First-principles data

[r²SCAN] La2Pd3ZnGa4 in P-4m2: electrons per atom (filled shells, La 5d) = 2.1, band centre from the Fermi level (filled shells, La 5d) = -2.31 eV, electrons per atom (filled shells, La 4f) = 0.2, band centre from the Fermi level (filled shells, La 4f) = -1.66 eV, electrons per atom (filled shells, Pd 4d) = 9.2, band centre from the Fermi level (filled shells, Pd 4d) = -3.39 eV
[HSE06] SbPO2Cl6 in P21/c: theoretical band gap = 3.8 eV
[r²SCAN] D03 LaMg3: permittivity at 633 nm (ε1) = 1.3, permittivity at 633 nm (ε2) = 32
[r²SCAN] U3Pt3Sn4 in I-43d: mean Bader basin volume (U) = 22.0 Å³, mean Bader basin volume (Pt) = 24.6 Å³, mean Bader basin volume (Sn) = 23.9 Å³
[r²SCAN] ErYO2Se in P3m1: volume = 17 Å³/atom
[r²SCAN] Ca2InGa7 in P-4m2: unscreened plasma energy of free electrons = 4.43 eV, least unscreened plasma energy over polarisations = 2.52 eV, lowest plasmon = 12.98 eV, sunlight absorbed by an opaque piece = 37 %, daylight through a 10 nm film = 14 %, width of hyperbolic range = 0.22 eV
[r²SCAN] CaCuCrSe3 in P21/m: elastic constant (C46) = -0.2 GPa
[r²SCAN] Na3MoH8 in I-42m: mean electron mass = 8.60 m_e
[r²SCAN] Gd4VO4Se4 in C2/m: field gradient Vzz (V) = -4.98 ×10²¹ V/m², field gradient's asymmetry (V) = 0.02, quadrupole coupling size (V) = 6.26 MHz, highest NQR line (V) = 1.34 MHz
[r²SCAN] Ti3Fe20B6 in Fm-3m: field gradient Vzz (B) = 0.34 ×10²¹ V/m², field gradient's asymmetry (B) = 0.00, quadrupole coupling size (B) = 0.335 MHz, highest NQR line (B) = 0.168 MHz
[r2SCAN+rVV10] C8H11N5 in P-1: mean Bader basin volume (C) = 10.4 Å³, mean Bader basin volume (H) = 5.5 Å³, mean Bader basin volume (N) = 14.0 Å³
[r²SCAN] W3Mn20C6 in R-3m: mean Bader basin volume (W) = 16.4 Å³, mean Bader basin volume (Mn) = 10.3 Å³, mean Bader basin volume (C) = 9.7 Å³
[r²SCAN] Y4Pd2InGe4 in C2/m: states at the Fermi level = 0.26 per eV per atom
[r²SCAN] Ac2IF5 in Immm: r2SCAN gap without the coupling = 5.33 eV
[r²SCAN] Ti4BBi2 in I4/m: shear modulus = 52.0 GPa, Young's modulus = 130 GPa, Poisson ratio = 0.25, density = 7.94 g/cm³, hydrostatic bulk modulus = 85.0 GPa, universal anisotropy index = 0.05
[r²SCAN] Mg8Ir2Pt in Immm: electrons per atom (filled shells, Ir 5d) = 8.8, band centre from the Fermi level (filled shells, Ir 5d) = -2.27 eV, electrons per atom (filled shells, Pt 5d) = 9.5, band centre from the Fermi level (filled shells, Pt 5d) = -3.42 eV